With SCAN, we obtain for FeB2 [R-3m] a density of states within about 0.2 eV of the Fermi energy of 0.555 states/eV per atom. Calculations on CsCl-type PuSe with DFT-PBEsol (remark: doubtful: the average over energy may be far from the value at the Fermi level itself, and can even change the other way) yield a density of states within about 0.2 eV of the Fermi energy of 1.940 states/eV per atom and an average band velocity magnitude at EF of 0.948 10⁵ m/s. With DFT (LDA), we obtain for TiSe2 [P63/mmc] a density of states within about 0.2 eV of the Fermi energy of 0.408 states/eV per atom. Calculations on Sc2AsTe [R-3m] (+1% uniaxial strain parallel to [11-20]) with DFT-PBEsol yield a density of states within about 0.2 eV of the Fermi energy of 0.461 states/eV per atom, an average band velocity magnitude at EF of 4.739 10⁵ m/s, an E_strained − E_unstrained of 0.745 meV/atom and a σ_uniaxial (tensile > 0) of 1.060 GPa. With r²SCAN+D3(BJ), we obtain for Cu2SnGeO6 [Pmm2] a density of states within about 0.2 eV of the Fermi energy of 0.452 states/eV per atom. With DFT-r2SCAN, we obtain for MoSi2 [Cmcm] a density of states within about 0.2 eV of the Fermi energy of 0.350 states/eV per atom. Calculations on rhombohedral LaNiO3 (-1.2% uniaxial strain parallel to [1-100]) with DFT-PBEsol (remark: doubtful: the average over energy may be far from the value at the Fermi level itself, and can even change the other way) yield a density of states within about 0.2 eV of the Fermi energy of 0.363 states/eV per atom. Calculations on Ti2Mn3Al [Cmmm] with DFT-r2SCAN (remark: doubtful) yield a density of states within about 0.2 eV of the Fermi energy of 0.782 states/eV per atom, a spin polarisation in the vicinity of the Fermi level of -27.45 % and a maximum atom-resolved spin moment of 3.001 μ_B. With DFT-r2SCAN, we obtain for Ir4Al5 [P-1] a density of states within about 0.2 eV of the Fermi energy of 0.202 states/eV per atom. With PBEsol+SOC, we obtain for WTaPd4 [P4/mmm] a density of states within about 0.2 eV of the Fermi energy of 0.762 states/eV per atom. Calculations on TiPd2Au4 [C2/m] with BEEF-vdW yield a density of states within about 0.2 eV of the Fermi energy of 0.540 states/eV per atom. Calculations on ordered Hf3Al0.5Ga0.5N [Amm2] (+1.6% [001] uniaxial strain, lateral dimensions fixed) with DFT-r2SCAN yield a density of states within about 0.2 eV of the Fermi energy of 0.454 states/eV per atom, an E_strained − E_unstrained of 2.999 meV/atom and a σ_uniaxial (tensile > 0) of 3.737 GPa. With AM05, we obtain for LiMgCoPb [F-43m] (same cell size and shape as LiMgPtPb) a density of states within about 0.2 eV of the Fermi energy of 0.797 states/eV per atom, an average band velocity magnitude at EF of 3.821 10⁵ m/s, a spin polarisation in the vicinity of the Fermi level of -36.19 % and a maximum atom-resolved spin moment of 0.623 μ_B. Calculations on Ag9Cu [P4/m] with DFT (LDA) yield a density of states within about 0.2 eV of the Fermi energy of 0.270 states/eV per atom. With v2-sregTM, we obtain for Ba2RuFeO6 [Fm-3m] (+1.5% uniaxial strain parallel to [111]) a density of states within about 0.2 eV of the Fermi energy of 0.479 states/eV per atom, a spin polarisation in the vicinity of the Fermi level of 68.25 % and a maximum atom-resolved spin moment of 3.923 μ_B. With DFT-r2SCAN, we obtain for CrFe5Pt [R3m] (same cell size and shape as CrFe5Ni) (remark: doubtful) a density of states within about 0.2 eV of the Fermi energy of 0.913 states/eV per atom, a spin polarisation in the vicinity of the Fermi level of -37.29 % and a maximum atom-resolved spin moment of 3.001 μ_B.